First-principles data

crystal & space group & case & functional & remark & result \\
\hline
Aurivillius-phase strontium bismuth tantalum oxide & Cmc21, No. 36 & Mo_{Ta} & HSE06 & - & highest stable charge 1 e; lowest stable charge -1 e \\
hafnium zirconate & P21, No. 4 & K_{i}, alloy with an ordered atomic arrangement & r2SCAN with HSE06 band edges + a polaron self-interaction correction & a lower state may be missing; the carriers may be the host's own & zero phonon line (hole capture at charge 0) 4.54 eV; relaxation energy (hole capture at charge 0) 1.12 eV; mean phonon energy (hole capture at charge 0) 58 meV; lower bound on the Huang Rhys factor (hole capture at charge 0) 19.2; classical barrier to nonradiative capture (hole capture at charge 0) 2.62 eV; emission width at 300 K (hole capture at charge 0) 0.67 eV \\
α-cristobalite SiO2(101) pre-covered with 4.9 F/nm² and then loaded with 4.9 HF/nm² & - & recoil ejection of H from the surface, kick along the outward normal to the H atom and not to its ligands, which has 1 H-F bond to the surface or its ligands and lies 1.16 Å below the highest atom, 1.63 nm² cell at 0 K & r2SCAN & - & length of its H-F bond to the surface or its ligands (before the kick) 0.990 Å; Bader charge of the kicked H (before the kick) 0.79 e; mean Bader charge of the F bonded to it (before the kick) -0.85 e \\
titanium carbosilicide & P63/mmc, No. 194 & H interstitial migration & r2SCAN+rVV10 on rescaled r2SCAN geometries & not checked against measurements & migration barrier for diffusion in three dimensions (without zero-point energy) 1.29 eV; migration barrier for diffusion in three dimensions (with zero-point energy from r2SCAN) 1.44 eV \\
the reaction CH2CH* → C2H2* + H* on Al-terminated Ni2Al3(10-11) & - & - & rev-vdW-DF2 & - & C-H distance in the transition state (breaking bond) 1.81 Å; magnitude of the transition state's imaginary frequency (rigid slab) 669 cm-1; net Bader charge on the adsorbate in the transition state -2.40 e; zero-point correction to the forward barrier -0.11 eV \\
gaseous AlCl2(PH3) & - & name: dichloro(phosphine)aluminium & binary-encounter-Bethe (BEB) theory on G0W0 levels//ωB97X-D3(BJ) & this method missed its lab check & peak total electron-impact ionization cross section 15.4 Å² \\
(100)-oriented Si0.5Ge0.5 with a 2×1 surface whose dimer atoms each carry one H & - & etch step (*Ge)(*Si)(*SiH)GeF + HF(g) + H2O(g) → (*Ge)(*SiH)GeF2 + *SiH + H2O(g) (HF breaking the Ge-Si back bond, with H2O as the proton's relay), bond cleavage at the Ge initially bound to F (1.77 Å), Si (2.40 Å), Si (2.47 Å) and Ge (2.44 Å), the broken bond being 2.40 Å long, 1.22 nm² cell & transition-state theory on RPBE//r2SCAN+rVV10 & r2SCAN+rVV10 missed its lab check on barriers; one random arrangement of the alloy & log10 of the rate constant of crossing the barrier in s⁻¹ (from the adsorbed state, 25 °C) -20.7; log10 of the rate constant of crossing the barrier in s⁻¹ (from the adsorbed state, 250 °C) -6.9; log10 of the rate constant of crossing the barrier in s⁻¹ (from the adsorbed state, 600 °C) 0.4 \\
CH3O on the (0001) surface of ruthenium precovered with 2.9 CH2CHCH2 species per nm² & - & simulation cell of 1.02 nm² in the surface plane & optB88-vdW//rev-vdW-DF2 & the same calculation in rev-vdW-DF2 missed its lab check on clean surfaces & formation energy (against CH4(g), H2O(g) and H2(g)) 0.40 eV; change in adsorption energy from the clean surface (positive if weaker) 0.13 eV \\
the reaction IrF6* → IrF5* + F* on Ir(111) precovered with 21.3 B per nm² & - & 1.03 nm² cell & rev-vdW-DF2 & the surface itself rearranges; the search may have missed a lower arrangement of the layer & Ir-F distance in the transition state (breaking bond) 2.57 Å; magnitude of the transition state's imaginary frequency (rigid slab) 50 cm-1; net Bader charge on the adsorbate in the transition state -2.16 e; zero-point correction to the forward barrier -0.01 eV \\
aluminium nitride & - & H_{i}-Hf_{Al} pair, charge +1, spin 1/2, about Cs symmetry, nucleus: Al with 4 N at 1.88 to 1.90 Å, 3.63 Å from the atom with the most spin & HSE06 & this charge is never the stable one; the isotropic part lacks core polarization & principal ²⁷Al hyperfine value (smallest in size) 6.95 MHz; principal ²⁷Al hyperfine value (middle in size) 7.31 MHz; principal ²⁷Al hyperfine value (largest in size) 9.56 MHz \\
HfO2 & Pca21 & C on O's site next to Sr on Hf's site, in its lowest form at each charge & HSE06 & not checked against measurements & change in formation energy at a hydrostatic volume change of -1.5% (charge 0) 293 meV; change in formation energy at -2% biaxial strain in the (001) plane (charge 0) 293 meV; change in formation energy at -1% strain under uniaxial stress along [100] (charge 0) 35 meV \\
monoclinic zirconium(IV) oxide & P21/c, No. 14 & Cu_{Zr}, spin magnetic moments of 0 and 1 μB in charge states -1 and -2, respectively & HISS & the spin is unsure; such barriers missed their lab check, and real ones can be far lower & classical capture barrier from the configuration-coordinate curves (electron capture at charge -1) 2.09 eV; Marcus capture barrier (electron capture at charge -1) 1.96 eV \\